First-principles data

fluorinated m-HfO<sub>2</sub>(-111) slab with 18.3 F atoms per nm² of surface, Cl atom (bonded to Ta, and to Hf of the surface) of intact adsorbed TaCl5, adsorbate coverage of 0.76 per nm² by r2SCAN+rVV10 (remark: the surface is metastable, as it has a lower form; partly dissociated, with a bond stretched by over 18%; a bond of the surface opens) => Cl-Ta bond distance 2.74 angstrom, bond length between adsorbate Cl and surface Hf 2.46 angstrom, height above the topmost non-hydrogen atom of the adsorbate-free surface 1.4 angstrom
gas-phase protolysis SiH(N(CH3)2)3 + HCOOH → Si(N(CH3)2)3(OCHO) + H2 by ωB97X-D3(BJ) => length of the newly formed Si–O bond in the first product 1.71 angstrom, Si-O Mayer BO (bond formed, product 1) 1.01, Si Hirshfeld charge (first product) 0.50 e, internuclear distance R(H–H) of the bond created in the second product 0.76 angstrom, second-product Mayer bond order for the new H-H bond 1.00
(10-10) α-quartz SiO<sub>2</sub> bearing 7.6 vicinal OH groups per nm², etch step (*O)3Si(OH) + HF(g) → (*O)2SiF(OH) + *OH (HF breaking the Si-O back bond), 1.31 nm² surface cell by transition-state theory on RPBE//r2SCAN+rVV10 (remark: r2SCAN+rVV10 missed its lab check on barriers) => common logarithm of the rate in s⁻¹ per empty site for crossing the barrier from the gas at 1 Torr and 25 °C -30.2, common logarithm of the rate in s⁻¹ per empty site for crossing the barrier from the gas at 1 Torr and 250 °C -16.3, common logarithm of the rate in s⁻¹ per empty site for crossing the barrier from the gas at 1 Torr and 600 °C -8.9, log10 of the forward rate constant (s⁻¹) at 25 °C, starting from the adsorbed reactant -24.7, log10 of the forward rate constant (s⁻¹) at 250 °C, starting from the adsorbed reactant -8.8, log10 of the forward rate constant (s⁻¹) at 600 °C, starting from the adsorbed reactant -0.4
pristine cobalt (0001) surface, recoil ejection of Co from the surface, velocity given to the outermost Co at 50° to the outward normal, random open azimuth, bonded to the surface through 9 Co–Co bonds, 0.63 nm² cell, T = 0 K by RPBE on r2SCAN geometries (remark: the same calculation in r2SCAN missed its lab check on differences between elements' cohesive energies) => frozen-geometry removal energy E<sub>rem</sub> of neutral Co 5.46 eV
amorphous InGaZnO<sub>4</sub> surface carrying 6.9 × 10¹⁴ OH/cm², band of the scissor of CH2 bonded to C and O (3 modes per cell) at the reacting site after the step O-H* + Si(OEt)4 → O-Si(OEt)3* + EtOH, cell area 1.2 nm² by r2SCAN+rVV10 (remark: such values missed their lab check in r2SCAN+rVV10; one small patch, and a learned potential made the glass; the product may have lower forms) => harmonic vibrational frequency of the band's lowest mode 1501 cm-1, position of the band's highest-lying mode in the harmonic approximation 1513 cm-1
cobalt monosilicide in P2<sub>1</sub>3, no. 198, freestanding [111]-oriented nanowire, 1.32 nm in diameter,, 98 atoms/cell, cell formula Co<sub>49</sub>Si<sub>49</sub> by r2SCAN => fraction of bulk bonds broken in the ideal cut (bond cutoff 2.75 Å) 18 %, proportion of under-coordinated atoms in the unrelaxed, as-cut geometry 55 %
bulk solid CdF<sub>2</sub> in Fm-3m, etch reaction CdF2(s) + 2 HI(g) → CdI2(g) + 2 HF(g) by HSE06-D3(BJ)//r2SCAN+rVV10 (remark: only r2SCAN+rVV10 has a lab check's verdict) => overall reaction energy per removed atom 0.18 eV
rutile germanium dioxide in P4<sub>2</sub>/mnm, no. 136, N-on-O substitution, μ<sub>tot</sub>(q = +3) = 0 μB, μ<sub>tot</sub>(q = +2) = 1 μB by DD-r2SCAN (remark: it has rearranged away from the named sites; one charge is never the lowest (negative U); the same atoms are lower as another defect; a lower electronic state was found; one vibration describes it poorly; from an extrapolated curve; such values missed their lab check) => Huang–Rhys factor on the q = +2 potential energy surface, starting from the q = +3 structure 120
reaction WO2Cl2* + Si* → WO2Cl* + SiCl* on Si-terminated tetragonal WSi2(112) precovered with 12.9 O per nm², surface cell area 1.24 nm² by rev-vdW-DF2 (remark: this method missed its lab check on clean surfaces' barriers; the surface itself rearranges; an adsorbed state may be short-lived; it may split as it lands; the layer rearranges into a higher form than its reference, and a lower one may exist; the barrier may be far too high, as the path may not begin at the reactant's lowest pose; may include a further rebuilding of the surface; only an estimate, as no saddle converged) => activation energy relative to the separately adsorbed reactants 3.56 eV
aqueous-phase [Ce(SO<sub>4</sub>)(H<sub>2</sub>O)<sub>7</sub>]2+, tricapped trigonal prismatic, singlet, ligand bound by 2 sulfuryl O; ligand, in any protonation state: sulfate by B3LYP-D4/C-PCM with no outer waters => highest harmonic vibrational frequency 3826 cm-1
reaction Ru(Me-amd)2(CO)2* → Ru(Me-amd)2(CO)* + CO* on Ru(10-15) precovered with 11.8 H per nm², 1.69 nm² cell, Me-amd: N,N'-dimethylacetamidinate by r2SCAN+rVV10//rev-vdW-DF2 (remark: the same calculation in rev-vdW-DF2 missed its lab check on clean surfaces' barriers; any barrier to entering the layer is left out; DFT didn't follow the whole path) => E<sub>TS</sub> − E(gas-phase reactant) -4.52 eV
gaseous AlMe(SiH3), name: methyl(silyl)aluminium by binary-encounter-Bethe (BEB) theory on G0W0 levels//ωB97X-D3(BJ) (remark: not checked against measurements) => total electron impact ionisation cross-section at 8 eV 0.152 Å², total electron impact ionisation cross-section at 10 eV 0.669 Å², total electron impact ionisation cross-section at 12 eV 1.43 Å², total electron impact ionisation cross-section at 15 eV 3.34 Å², total electron impact ionisation cross-section at 20 eV 6.48 Å², total electron impact ionisation cross-section at 30 eV 10.2 Å²
activated complex in the gas-phase reaction between WF<sub>6</sub> and Si(OH)(OSiH<sub>3</sub>)<sub>3</sub> yielding W(OH)F<sub>5</sub> and SiF(OSiH<sub>3</sub>)<sub>3</sub>, singlet path; second reactant: a molecular model of a lone silanol; surface modeled: silica by ωB97X-D3(BJ) => forming Si–F bond length 1.79 angstrom, Mayer's bond order for the nascent silicon-fluorine bond 0.63
AlN(10-10) fully covered with Al-NH<sub>2</sub> and N-H groups (one NH<sub>2</sub> per top Al, one H per top N), surface N atom (bonded to 3 Al, and to Al of the adsorbate; 1.7 Å below the adsorbate-free surface's top heavy atom) beside the adsorbed product of the step N-AlMe2* + N2H4 → N-AlMe(NHNH2)* + CH4 (earlier: AlMe3 monomer binds at N-H and loses Me as CH4), adsorbate coverage of 1.08 per nm² by HSE06 ΔSCF on r2SCAN+rVV10 geometries (remark: its lab check passed, but had no case like this; the product may have lower forms) => N 1s binding energy (referenced to the vacuum level of the adsorbate-free surface, calibrated to one measured line) 401.01 eV, N 1s binding energy shift relative to the substrate peak 0.07 eV
cyclo[C(CHCHO)CHCHCHCH]* + * → cyclo[C(CHCH)CHCHCHCH]* + O* over Rh(100) by harmonic transition-state theory on rev-vdW-DF2 (remark: this method missed its lab check on barriers) => lg(k<sub>fwd</sub>/s⁻¹) at 200 °C -0.6, lg(k<sub>fwd</sub>/s⁻¹) at 300 °C 1.7, lg(k<sub>fwd</sub>/s⁻¹) at 400 °C 3.4, lg(k<sub>rev</sub>/s⁻¹) at 300 °C, site-normalised, unit coverages 0.9, log10 of the reactive sticking coefficient at 300 °C 0.0
amorphous Ga-Zn-O with Ga:Zn = 2:1, O atom (bonded to 3 Ga; 2.67 Å from the defect) at interstitial H (charge -1; as H on metal; nearest metals Zn at 1.6 Å, Ga at 1.9 Å, Ga at 2.9 Å, Ga at 2.9 Å and Ga at 3.0 Å) by r2SCAN (remark: such values missed their lab check; a learned potential made the glass; usually not the lowest form at this charge) => C_Q (e²qQ/h) of ¹⁷O 5.33 MHz, EFG asymmetry parameter η 0.09
tetragonal (P42/nmc) ZrO<sub>2</sub> co-doped with 9.38 at.% La and 9.38 at.% V (cation basis), zero stress, one Zr<sub>26</sub>La<sub>3</sub>V<sub>3</sub>O<sub>64</sub> special quasirandom structure (SQS) by r2SCAN+rVV10 (remark: this method missed its lab check; the polar phase is strongly distorted; the tetragonal cell is distorted, and is tetragonal only on average) => ΔE vs. Pca2_1 -47.3 meV per formula unit
W-site Sb in amorphous W<sub>2</sub>N, averaged over sites by PBEsol on r2SCAN geometries (remark: not checked against measurements; a learned potential made the glass; only 2 sites gave a value; sites were chosen for an easy hop of the host's atom) => E<sub>b</sub>(solute–V_W), neighbouring pair, positive for attraction 0.52 eV
lanthanum and vanadium co-doped HfO<sub>2</sub>, monoclinic P21/c polymorph, 3.12% and 3.12% of cation sites respectively, zero stress, one Hf<sub>30</sub>LaVO<sub>64</sub> special quasirandom structure (SQS) by LDA (remark: not checked against measurements) => calculated E<sub>gap</sub> (counting any defect levels) 1.56 eV
the aqueous cleavage of the Si-P bond of SiH2(OH)-PH2 (a cluster model of phosphorus-doped silicon) by HF with H3O⁺, 3 further explicit waters, etchant at 1 mol/L, its parts already together, associative path by PBE0-D3(BJ)/SMD//B3LYP-D4 (remark: this method missed its lab check; the change with temperature is unreliable) => log10(k<sub>Eyring</sub>/s⁻¹) per bond at 80 °C with 1 mol/L pre-associated etchant 3.8
Lu/F co-substituted anatase TiO<sub>2</sub> with 1 Lu on the Ti sublattice and 1 F on the O sublattice per 16 f.u., most stable configuration found, fully relaxed, Pm symmetry, ideal anatase axes, a ≤ b by PBEsol on r2SCAN+rVV10 geometries (remark: this method missed its lab check) => high-frequency dielectric constant along a 6.32, relative permittivity at optical frequencies for E ∥ b 6.53, ε<sub>∞</sub> along c 5.94
Fd-3m diamond doped to a level of 5.5×10²¹/cm³ by replacing 3.12% of its C with Ge, non-SOC calculation, ordered array of neutral impurities, host at its undoped r2SCAN lattice constants by HSE06 on r2SCAN geometries (remark: not checked against measurements) => CB velocity ratio (doped/undoped, corrected for zone folding, at the E<sub>F</sub> expected for 1 e⁻ per dopant) 0.97, spectral weight retained by the unfolded CB at the energy that one electron per dopant would fill it to 90 %, Ge contribution to the conduction band at the energy reached by filling it with one electron per dopant 7.7 %, site-projected conduction-band weight (replaced atom, before doping, at the level reached with one electron per dopant) 3.1 %
Nb(CH<sub>3</sub>)<sub>3</sub>Cl<sub>2</sub>* → Nb(CH<sub>3</sub>)<sub>2</sub>Cl<sub>2</sub>* + CH<sub>3</sub>* on Cl-precovered, Si-terminated NbSi<sub>2</sub>(10-12) (7.8 Cl/nm²), surface cell area 1.53 nm² by RPBE//rev-vdW-DF2 (remark: the surface itself rearranges; an adsorbed state may be short-lived; the layer has a lower arrangement that the search missed; DFT didn't follow the whole path; the reactant is unbound in this method, so this means little) => activation energy (E<sub>a</sub>) relative to the adsorbed reactant state 1.35 eV
aqueous etch step in which HF<sub>2</sub>⁻ breaks the Si-O bond of the Al-silicate cluster SiF<sub>3</sub>-OAl(OH)<sub>2</sub>(H<sub>2</sub>O), with 3 extra explicit water molecules and 1 M etchant, via an associative route by r2SCAN-D4/SMD//B3LYP-D4 (remark: this method missed its lab check; includes the metal's uptake of water; the metal may hold too few waters; forms with a further bridge, which can be much lower, were left out) => G(reactant complex) − G(separated reactants) at 25 °C -30.0 kJ mol⁻¹, G(TS1) − G(separated reactants) for Si–F formation at 25 °C -15.0 kJ mol⁻¹, ΔG of the first intermediate (adduct) vs. separated reactants at 25 °C -40.4 kJ mol⁻¹, ΔG(separated reactants → adduct Int2) at 25 °C -35.6 kJ mol⁻¹, Gibbs free energy of the third transition state (Si–F bond formation with 2 H transfers) relative to the separated reactants at 25 °C -14.5 kJ mol⁻¹, relative free energy ΔG of the adduct INT3 at 25 °C with the separated reactants as reference -63.6 kJ mol⁻¹